First-principles data

[DFT-r2SCAN] SrAgO2 (C2/m), substitutional mercury impurity at the silver site (Hg_{Ag}) (10-fold site), 1 in 6 (remark: doubtful): average distance from the impurity site to the 2 nearest atoms = 2.034 angstrom
[rVV10] H2I3 (Fdd2), substitutional tellurium impurity at the iodine site (Te_{I}) (site 1 of 2), 1 in 18: average distance from the impurity site to the 2 nearest atoms = 2.952 angstrom, per-atom volume change ΔV/V_0 = -1.788 %
[DFT-r2SCAN] chalcopyrite CuBSe2 (I-42d), substitutional chlorine impurity at the selenium site (Cl_{Se}), 1 in 16 (remark: doubtful: the cells may differ in a second way, such as a distortion that only some of them made, so their differences needn't come from the stated change): average distance from the impurity site to the 2 nearest atoms = 2.176 angstrom
[DFT-r2SCAN] cubic BaFeO3 (Pm-3m), Cl substituting for O, 1 in 24: average distance from the impurity site to the 2 nearest atoms = 2.341 angstrom, per-atom volume change ΔV/V_0 = 6.716 %
[DFT-r2SCAN] Ba2RuO2Se2 (C2/m), As substituting for Se, 25% As (remark: doubtful: the cells may differ in a second way, such as a distortion that only some of them made, so their differences needn't come from the stated change): average distance from the impurity site to the 2 nearest atoms = 2.440 angstrom
[r²SCAN+D3(BJ)] Te4O9 (R-3), substitutional selenium impurity at the oxygen site (Se_{O}) (site 2 of 3), 1 in 18 (remark: doubtful: a label or description may not fit the structure that was computed): average distance from the impurity site to the 2 nearest atoms = 2.517 angstrom
[DFT-PBEsol] UOF4 (R3m), S substituting for F (site 3 of 3), 1 in 24 (remark: doubtful: the result may have an error that comes from the set-up or the analysis): average distance from the impurity site to the 2 nearest atoms = 2.680 angstrom
[DFT-PBEsol] SnF3 (C2/c), substitutional chlorine impurity at the fluorine site (Cl_{F}) (site 1 of 3), 1 in 36: average distance from the impurity site to the 2 nearest atoms = 2.699 angstrom, per-atom volume change ΔV/V_0 = 12.18 %
[DFT-r2SCAN] pyrochlore Ca2Nb2O7, substitutional sodium impurity at the calcium site (Na_{Ca}), 1 in 8 (remark: doubtful): average distance from the impurity site to the 2 nearest atoms = 2.352 angstrom
[r²SCAN+D3(BJ)] SeS2 (P1), substitutional iodine impurity at the sulfur site (I_{S}) (site 1 of 4), 12.5% I (remark: doubtful: the cells may differ in a second way, such as a distortion that only some of them made, so their differences needn't come from the stated change): average distance from the impurity site to the 2 nearest atoms = 2.840 angstrom
[DFT-r2SCAN] Na2MnTeO6 (R3), substitutional fluorine impurity at the oxygen site (F_{O}) (3-fold site), 1 in 24 (remark: doubtful: the result may have an error that comes from the set-up or the analysis): average distance from the impurity site to the 2 nearest atoms = 2.150 angstrom
[DFT-r2SCAN] Rb2CrF5 (P4/mmm), substitutional selenium impurity at the fluorine site (Se_{F}) (2-fold site), 1 in 20: average distance from the impurity site to the 2 nearest atoms = 2.411 angstrom, per-atom volume change ΔV/V_0 = 11.24 %
[rVV10] AsOF (P21), Se substituting for O, 25% Se: average distance from the impurity site to the 2 nearest atoms = 2.475 angstrom, per-atom volume change ΔV/V_0 = 11.73 %
[DFT-HSE06] Sn6SiO8 (F-43m), substitutional germanium impurity at the tin site (Ge_{Sn}), 4.17% Ge: average distance from the impurity site to the 2 nearest atoms = 1.863 angstrom
[r²SCAN+rVV10] TiClI2 (Ama2), substitutional zirconium impurity at the titanium site (Zr_{Ti}), 1 in 8: average distance from the impurity site to the 2 nearest atoms = 2.547 angstrom
[DFT-HSE06] SiO2 (C2/c), substitutional bromine impurity at the oxygen site (Br_{O}) (site 1 of 3), 4.17% Br: average distance from the impurity site to the 2 nearest atoms = 2.499 angstrom, per-atom volume change ΔV/V_0 = 6.408 %